Simulation summary

the gas-phase ion-pair formation e⁻ + MoOCl(NEtMe) → MoCl(NEtMe)⁺ (rearranged) + O⁻ + e⁻ by ωB97M-V//ωB97X-D3(BJ) (remark: not checked against measurements; a ground state's spin is unsure) → thermochemical threshold energy at 0 K 11.67 eV
gas-phase electron-impact dissociative ionization Ta(NH2)3 + e⁻ → NH2⁺ + Ta(NH2)2 + 2e⁻ by CCSD(T)//ωB97X-D3(BJ) (remark: not checked against measurements) → thermochemical threshold energy at 0 K 15.42 eV
the gas-phase dissociative ionization e⁻ + HfCl(OMe)2 → Hf(OMe)2 + Cl⁺ + 2 e⁻ by r2SCAN-D4//ωB97X-D3(BJ) (remark: not checked against measurements) → thermochemical threshold energy at 0 K 18.65 eV
the gas-phase dissociative ionization e⁻ + HfCl3(NHtBu) → HfCl3⁺ + NHtBu + 2 e⁻ by B2GP-PLYP-D3(BJ)//ωB97X-D3(BJ) (remark: not checked against measurements) → thermochemical threshold energy at 0 K 12.41 eV
gas-phase formation of a rearranged NC4H8⁺ ion via e⁻ + TaCl4(NC4H8) → TaCl4 + NC4H8⁺ + 2e⁻, ligand: pyrrolidino by B2GP-PLYP-D3(BJ)//ωB97X-D3(BJ) (remark: not checked against measurements) → thermochemical threshold energy at 0 K 8.79 eV
gas-phase dissociative ionization e⁻ + ZnEt2 → ZnEt⁺ + C2H5 + 2 e⁻ by ωB97M-V//ωB97X-D3(BJ) (remark: not checked against measurements) → thermochemical threshold energy at 0 K 9.78 eV
gas-phase dissociative electron attachment e⁻ + PMe2(NCO) → PMe(NCO)⁻ + CH3 by r2SCAN-D4//ωB97X-D3(BJ) (remark: not checked against measurements) → thermochemical threshold energy at 0 K 1.69 eV
gas-phase ion-pair formation e⁻ + MoO2Cl(OMe) → MoOCl(OMe)⁺ + O⁻ + e⁻ by CCSD(T)//ωB97X-D3(BJ) (remark: not checked against measurements; some of this molecule's thresholds have a large triples correction) → thermochemical threshold energy at 0 K 13.17 eV
the gas-phase dissociative ionization e⁻ + WO(NH2)2 → W(NH2)2⁺ + O + 2 e⁻ by ωB97M-V//ωB97X-D3(BJ) (remark: not checked against measurements) → thermochemical threshold energy at 0 K 14.47 eV
gas-phase dissociative electron attachment e⁻ + CH2=C=O → CH2C⁻ + O, parent molecule: ketene by ωB97M-V//ωB97X-D3(BJ) (remark: not checked against measurements) → thermochemical threshold energy at 0 K 6.85 eV
the gas-phase dissociative ionization e⁻ + OCH3 → HCHO + H⁺ + 2 e⁻, parent molecule: methoxy radical by B2GP-PLYP-D3(BJ)//ωB97X-D3(BJ) (remark: not checked against measurements) → thermochemical threshold energy at 0 K 14.43 eV
reaction SiH2(AsH3)(g) + e⁻ → SiH(AsH3)⁺(g) + H⁻(g) + e⁻ by r2SCAN-D4//ωB97X-D3(BJ) (remark: not checked against measurements) → thermochemical threshold energy at 0 K 9.52 eV